Simulation summary

We ran HISS on Ga on Si's site next to Zn on Si's site in diamond cubic Si [Fd-3m] (net spin 1 μB at charge 0 and 0 μB at charge -1) (remark: the carrier changes its orbital on the way; from an extrapolated curve; such barriers missed their lab check, and real ones can be far lower) and found that its height of the crossing point above the initial-state minimum in the configuration coordinate diagram, hole capture at q = -1 is 0.10 eV.
We ran ωB97M-V/C-PCM//B3LYP-D4 on the aqueous reaction Si(OH)(CH3)(OSiH3)2 + S(O)2(OH)(OOH) → Si(OH)(OCH3)(OSiH3)2 + H2SO4 (undissociated molecules at 1 mol/L in pure water, no explicit solvent) (remark: checked against only a few measurements) and found that its Gibbs free energy change for the reaction at 25 °C is -345.1 kJ mol⁻¹.